Simulation summary

PBEsol predicts that the (100) surface of MoPtNi2 (I4/mmm) (7.5 Å film) has a work function of 5.03 eV.

r²SCAN predicts that a (010)-oriented SnZnCu2SeTe3 surface (No. 8) (8.5 Å slab) has a surface energy of 0.49 J/m2.

r²SCAN gives the (110) surface of Hg2SSe (I-42d) (8.5 Å film) an ionization energy of 5.64 eV.

r²SCAN gives Al3Ni2PdHf3 (No. 189) an energy of formation of -0.69 eV/atom.

PET-OMat-S+D3(BJ) (machine-learned potential) gives Cs2AuP (Cmcm) an energy of formation of -0.46 eV/atom.

HSE06 gives a (001)-oriented Ni2Pt2W surface (No. 12) (8.6 Å slab) a calculated band gap of 0.00 eV.

PBEsol predicts that a (010)-oriented NiPdCa3 surface (No. 11) (4.2 Å slab) has a work function of 2.76 eV.

HSE06 gives a neutral Y monovacancy (V_Y) (site 1 of 2) in Sn5InY8 (No. 82) (supercell size: 28 atoms) (remark: doubtful: the average over energy may be far from the value at the Fermi level itself, and can even change the other way) a density of states within about 0.4 eV of the Fermi level of 0.442 states/eV per atom.

optB88-vdW predicts that Au substituting for Cu in Ag7Cu (Fm-3m) (1 in 4) has a density of states within about 0.4 eV of the Fermi level of 0.264 states/eV per atom.

PBEsol predicts that a (110)-oriented Ru3VSi2 surface (No. 123) (4.1 Å slab) has a density of states within about 0.2 eV of the Fermi level of 0.877 states/eV per atom and a largest spin moment on one atom of 0.000 μB.

OFR2 gives Bi substituting for Cd in CdIn2O4 (I41/amd) (1 in 4) (remark: doubtful: it includes the strain energy of another functional's geometry) a substitution energy of 1.10 eV.

PBEsol predicts that a (110)-oriented Sn2Cu surface (No. 225) (11.3 Å slab) has a surface energy of 0.62 J/m2.

PET-MAD-S 1.6 (machine-learned potential) predicts that SrPb2F6 (Immm) has a volume of 17.0 Å³/atom.

vdW-DF-C09 gives a substitutional Ag impurity at the Au site (Ag_Au) in GaAu2Ba5 (No. 69) (1/8 substitution) a density of states within about 0.4 eV of the Fermi level of 0.945 states/eV per atom.

r²SCAN predicts that TiCdTlCsO4 (No. 82) (remark: doubtful: the cell and its end members may not have kept one structure) has an energy of mixing from Cs2CdTiO4 and Tl2CdTiO4 in the I-4 structure of -3.186 meV/atom.

LDA gives the (001) surface of YP5 (P21/m) (10.3 Å film) a work function of 4.16 eV.

PBEsol gives a (010)-oriented Co5Cr surface (No. 38) (4.9 Å slab) a density of states within about 0.2 eV of the Fermi level of 1.454 states/eV per atom, a spin polarisation near the Fermi level of -39.13 % and a largest spin moment on one atom of 1.880 μB.

LDA predicts that a (110)-oriented ZnTiZr4 surface (No. 123) (6.5 Å slab) has a work function of 3.48 eV.

r²SCAN gives Tl2FrCl3 (No. 139) an energy of formation of -1.47 eV/atom.

r²SCAN+SOC gives a (001)-oriented Rh2W surface (No. 141) (11.5 Å slab) a work function of 4.97 eV.

AM05 gives a substitutional Co impurity at the Si site (Co_Si) (site 3 of 4) in ordered Si0.5Ge0.5 (No. 146) (1/24 substitution) (remark: doubtful: the moment doesn't fit the electron count, so bands are partly filled on this k-mesh) a net spin moment of the cell of 0.748 μB and a largest spin moment on one atom of 0.493 μB.

PET-OMat-S (machine-learned potential) gives Sn3CuAuCo (No. 164) a lowest optical phonon at the zone centre (negative if imaginary) of 42.11 cm⁻¹.

PBEsol predicts that Al2GaB2N5 (No. 44) (remark: doubtful) has a hole mass (harmonic mean over directions) of 0.687 m_e.

r²SCAN predicts that La6SeSO6 (No. 146) has a hole mass (harmonic mean over directions) of 2.408 m_e and an energy of mixing from La3SO3 and La3SeO3 in the R-3 structure of 2.583 meV/atom.